SiO2 on Si0.75Ge0.25(001) strained to Si, Si dangling bond (backed by two Si and one Ge, a centre of the Pb family) near the interface, 0.9 Å into the Si0.75Ge0.25 from interface 1, total charge 0, reaction: Si-H + HF → Si-F + H2 by RPBE + transition-state theory with a kT/h prefactor (remark: one path at one site in one model; the products have a lower arrangement; not checked against measurements) -> log10 of the ZPE-corrected reverse rate constant in s⁻¹ at 125 °C -9.7, log10 of the ZPE-corrected reverse rate constant in s⁻¹ at 400 °C -0.2